Calculated properties

AlN: AlN with 1 C, 1 Sc and 3 H added, and 1 Al removed, structure ecbf4f by PBEsol => energy from the start -3.92 eV